Simulation summary

* reaction Cu(hfac)(cod)(g) + 13/2 H2O2(g) → Cu(s) + cyclo[CH2CHCHCH2CHCHCHCH](g) + 5 CO2(g) + 5 H2O(g) + 6 HF(g), cod: 1,5-cyclooctadiene, hfac: hexafluoroacetylacetonate: rev-vdW-DF2 (remark: this method missed its lab check, putting depositions too far uphill) electronic energy change of the reaction, ΔE -20.94 eV, Gibbs reaction energy at 200 °C, all gases at 1 bar each -27.91 eV, Gibbs reaction energy at 300 °C, all gases at 1 bar each -29.26 eV, Gibbs reaction energy at 400 °C, all gases at 1 bar each -30.60 eV